| formula | symmetry | case | method | remark | quadrupole coupling eQVzz/h of ²⁷Al [MHz] |
|---|---|---|---|---|---|
| wurtzite aluminium nitride | P63mc, hexagonal | Zr_Al–V_Al complex, charge 0, spin 1, about Cs symmetry, nucleus: Al with 4 N at 1.87 to 1.89 Å, 1.87 Å from the atom with the most spin, mean of 2 alike, the lower in isotropic coupling's size of 2 such | PBEsol on HSE06 geometries | the sign means little, as η is near 1 | -3.17 |